Calculated properties

Q: What does PBEsol give for Cu2C3S3 [P-1]?
A: The isotropic shear modulus μ (Hill approximation) is 24.05 GPa, the polycrystalline Young's modulus (Hill) is 63.71 GPa and the ν_VRH is 0.325.

Task: estimate the SevenNet-l3i5 (machine-learned potential) result for Sr2NF [Fd-3m].
Answer: isotropic shear modulus μ (Hill approximation) 32.45 GPa, polycrystalline Young's modulus (Hill) 80.76 GPa, elastic modulus C11 88.82 GPa, elastic modulus C12 34.53 GPa, elastic modulus C44 36.57 GPa and ν_VRH 0.244

Task: estimate the MACE-MPA-0 (machine-learned potential) result for BaIrNiZn [R3m].
Answer: isotropic shear modulus μ (Hill approximation) 23.00 GPa, polycrystalline Young's modulus (Hill) 62.20 GPa, elastic modulus C11 169.2 GPa, elastic modulus C12 77.71 GPa, elastic modulus C13 23.43 GPa and elastic modulus C33 93.12 GPa

Q: What does MACE-MPA-0 (machine-learned potential) give for CoNi2Al2 [I4/mmm]?
A: The isotropic shear modulus μ (Hill approximation) is 75.85 GPa, the polycrystalline Young's modulus (Hill) is 197.3 GPa, the elastic modulus C11 is 218.3 GPa, the elastic modulus C12 is 146.1 GPa, the elastic modulus C13 is 135.9 GPa and the elastic modulus C33 is 212.8 GPa.

Task: estimate the MACE-MPA-0 (machine-learned potential) result for Ti3Rh2Pd [P4/mmm].
Answer: isotropic shear modulus μ (Hill approximation) 43.42 GPa, polycrystalline Young's modulus (Hill) 120.0 GPa, elastic modulus C11 232.0 GPa, elastic modulus C12 117.1 GPa, elastic modulus C13 150.5 GPa and elastic modulus C33 237.9 GPa

Q: What does MACE-MPA-0 (machine-learned potential) give for PbRuTeO6 [P312]?
A: The isotropic shear modulus μ (Hill approximation) is 36.55 GPa, the polycrystalline Young's modulus (Hill) is 94.93 GPa, the elastic modulus C11 is 161.4 GPa, the elastic modulus C12 is 77.90 GPa, the elastic modulus C13 is 44.52 GPa and the elastic modulus C33 is 92.56 GPa.

Q: What does PET-OMat-S (machine-learned potential) give for KRuO3 [R-3m]?
A: The isotropic shear modulus μ (Hill approximation) is 27.47 GPa, the polycrystalline Young's modulus (Hill) is 71.72 GPa, the elastic modulus C11 is 170.9 GPa, the elastic modulus C12 is 91.48 GPa, the elastic modulus C13 is 19.31 GPa and the elastic modulus C33 is 60.12 GPa.

Task: estimate the r2SCAN result for LiCdInTe3 [P1].
Answer: isotropic shear modulus μ (Hill approximation) 12.31 GPa, polycrystalline Young's modulus (Hill) 32.39 GPa, ν_VRH 0.316, polycrystalline longitudinal elastic wave velocity vl 3.014 km s⁻¹, vt (polycrystal) 1.563 km s⁻¹ and elastic-constant Debye temperature TD 160.9 K

Q: What does PET-OMat-S (machine-learned potential) give for Co4Ge6SnSi [Cm]?
A: The isotropic shear modulus μ (Hill approximation) is 52.71 GPa, the polycrystalline Young's modulus (Hill) is 138.2 GPa, the maximum zone-centre vibrational frequency of the computational cell is 298.5 cm⁻¹, the excess enthalpy over a mechanical mixture of Aem2 Co2Ge3Si and Aem2 Co2Ge3Sn is 11.63 meV/atom, the ν_VRH is 0.311 and the polycrystalline longitudinal elastic wave velocity vl is 5.041 km s⁻¹.

Q: What does MACE-MPA-0 (machine-learned potential) give for Y4SnC2Bi [P-6m2]?
A: The isotropic shear modulus μ (Hill approximation) is 39.75 GPa, the polycrystalline Young's modulus (Hill) is 101.1 GPa, the elastic modulus C11 is 136.8 GPa, the elastic modulus C12 is 61.33 GPa, the elastic modulus C13 is 36.26 GPa and the elastic modulus C33 is 127.7 GPa.

Task: estimate the HSE06 result for TaNbO5 [Cm].
Answer: isotropic shear modulus μ (Hill approximation) 26.06 GPa, polycrystalline Young's modulus (Hill) 69.54 GPa, excess enthalpy over a mechanical mixture of C2/m Nb2O5 and C2/m Ta2O5 1.983 meV/atom, ν_VRH 0.334, polycrystalline longitudinal elastic wave velocity vl 4.715 km s⁻¹ and vt (polycrystal) 2.353 km s⁻¹

Q: What does SevenNet-l3i5 (machine-learned potential) give for Cr4CoIr3C2 [Cm]?
A: The isotropic shear modulus μ (Hill approximation) is 110.3 GPa, the polycrystalline Young's modulus (Hill) is 291.9 GPa, the maximum zone-centre vibrational frequency of the computational cell is 761.7 cm⁻¹, the excess enthalpy over a mechanical mixture of R-3m Cr2Ir2C and R-3m Cr2Co2C is -5.989 meV/atom, the ν_VRH is 0.323 and the polycrystalline longitudinal elastic wave velocity vl is 5.743 km s⁻¹.

Task: estimate the SevenNet-l3i5 (machine-learned potential) result for LaV6Sn6 [P6/mmm].
Answer: isotropic shear modulus μ (Hill approximation) 52.19 GPa, polycrystalline Young's modulus (Hill) 137.0 GPa, elastic modulus C11 181.7 GPa, elastic modulus C12 94.57 GPa, elastic modulus C13 73.28 GPa and elastic modulus C33 253.0 GPa

Q: What does PET-MAD-S 1.6+D3(BJ) (machine-learned potential) give for CsHg2TlTe3Se [P1]?
A: The isotropic shear modulus μ (Hill approximation) is 7.76 GPa, the polycrystalline Young's modulus (Hill) is 19.68 GPa, the maximum zone-centre vibrational frequency of the computational cell is 221.6 cm⁻¹, the excess enthalpy over a mechanical mixture of I222 CsHg2TlTe4 and I222 CsHg2TlSe4 is 3.681 meV/atom, the ν_VRH is 0.269 and the polycrystalline longitudinal elastic wave velocity vl is 1.958 km s⁻¹.

Q: What does MACE-MPA-0 (machine-learned potential) give for Pt2CuAl [I4/mmm]?
A: The isotropic shear modulus μ (Hill approximation) is 67.88 GPa, the polycrystalline Young's modulus (Hill) is 182.6 GPa, the elastic modulus C11 is 271.4 GPa, the elastic modulus C12 is 157.8 GPa, the elastic modulus C13 is 170.4 GPa and the elastic modulus C33 is 232.6 GPa.

Q: What does PBEsol give for Cd3O2S [Cc]?
A: The isotropic shear modulus μ (Hill approximation) is 15.77 GPa, the polycrystalline Young's modulus (Hill) is 44.61 GPa, the ν_VRH is 0.414, the polycrystalline longitudinal elastic wave velocity vl is 4.238 km s⁻¹, the vt (polycrystal) is 1.620 km s⁻¹ and the elastic-constant Debye temperature TD is 206.9 K.

Task: estimate the SevenNet-0 (machine-learned potential) result for ZrGe2N4 [Cc].
Answer: isotropic shear modulus μ (Hill approximation) 59.62 GPa, polycrystalline Young's modulus (Hill) 151.2 GPa and ν_VRH 0.268

Q: What does MACE-MPA-0 (machine-learned potential) give for V2MnCo9 [P4/mmm]?
A: The isotropic shear modulus μ (Hill approximation) is 101.7 GPa, the polycrystalline Young's modulus (Hill) is 257.8 GPa, the elastic modulus C11 is 271.3 GPa, the elastic modulus C12 is 147.9 GPa, the elastic modulus C13 is 140.7 GPa and the elastic modulus C33 is 260.6 GPa.

Q: What does MACE-MPA-0 (machine-learned potential) give for Ba2La2Si3Ge [Cm]?
A: The isotropic shear modulus μ (Hill approximation) is 25.26 GPa, the polycrystalline Young's modulus (Hill) is 62.37 GPa, the maximum zone-centre vibrational frequency of the computational cell is 287.9 cm⁻¹, the excess enthalpy over a mechanical mixture of Cmcm BaLaSi2 and Cmcm BaLaGe2 is 7.552 meV/atom, the ν_VRH is 0.234 and the polycrystalline longitudinal elastic wave velocity vl is 3.793 km s⁻¹.

Q: What does SevenNet-0 (machine-learned potential) give for W2Co3CuNi2 [C2] (remark: doubtful: it relaxed to a cell whose proportions differ from the given one's by over 8%)?
A: The isotropic shear modulus μ (Hill approximation) is 58.60 GPa, the polycrystalline Young's modulus (Hill) is 163.5 GPa, the maximum zone-centre vibrational frequency of the computational cell is 306.8 cm⁻¹, the excess enthalpy over a mechanical mixture of R32 W2Co3Ni3 and R32 W2Co3Cu3 is 0.364 meV/atom, the ν_VRH is 0.395 and the polycrystalline longitudinal elastic wave velocity vl is 5.227 km s⁻¹.

Q: What does PET-OMat-S (machine-learned potential) give for CoNi2Cu2Al5 [P4mm]?
A: The isotropic shear modulus μ (Hill approximation) is 55.97 GPa, the polycrystalline Young's modulus (Hill) is 148.4 GPa, the elastic modulus C11 is 172.7 GPa, the elastic modulus C12 is 128.8 GPa, the elastic modulus C13 is 127.1 GPa and the elastic modulus C33 is 168.8 GPa.

Q: What does PET-MAD-S 1.6 (machine-learned potential) give for CsRbCu2F6 [I422]?
A: The isotropic shear modulus μ (Hill approximation) is 21.26 GPa, the polycrystalline Young's modulus (Hill) is 54.11 GPa, the maximum zone-centre vibrational frequency of the computational cell is 520.8 cm⁻¹, the excess enthalpy over a mechanical mixture of I4/mcm CsCuF3 and I4/mcm RbCuF3 is 8.370 meV/atom, the ν_VRH is 0.273 and the polycrystalline longitudinal elastic wave velocity vl is 3.693 km s⁻¹.

Q: What does SevenNet-0 (machine-learned potential) give for Ti6CuTe2 [P-62m]?
A: The isotropic shear modulus μ (Hill approximation) is 33.70 GPa, the polycrystalline Young's modulus (Hill) is 92.22 GPa, the elastic modulus C11 is 157.7 GPa, the elastic modulus C12 is 100.8 GPa, the elastic modulus C13 is 95.45 GPa and the elastic modulus C33 is 152.4 GPa.

Q: What does MACE-MPA-0 (machine-learned potential) give for Ir3RuO8 [R-3]?
A: The isotropic shear modulus μ (Hill approximation) is 118.5 GPa, the polycrystalline Young's modulus (Hill) is 309.3 GPa, the maximum zone-centre vibrational frequency of the computational cell is 558.1 cm⁻¹, the excess enthalpy over a mechanical mixture of Pa-3 RuO2 and Pa-3 IrO2 is 0.306 meV/atom, the ν_VRH is 0.305 and the polycrystalline longitudinal elastic wave velocity vl is 6.200 km s⁻¹.